- rhombohedral CuGePTe in R3m: PET-OMAD-S (machine-learned potential) Hill shear modulus 14.60 GPa, Hill-averaged Young's modulus 40.81 GPa, C11 79.16 GPa, C12 62.93 GPa, C13 50.91 GPa, C33 111.2 GPa
- Al6AsP2Sb3 in C2/m: PET-OMAD-S (machine-learned potential) Hill shear modulus 34.15 GPa, Hill-averaged Young's modulus 88.99 GPa, Hill-averaged Poisson ratio 0.303, speed of sound (longitudinal, polycrystalline) 5.071 km s⁻¹, transverse sound velocity v_t of the polycrystalline aggregate 2.696 km s⁻¹, Debye temperature from elastic wave velocities 332.9 K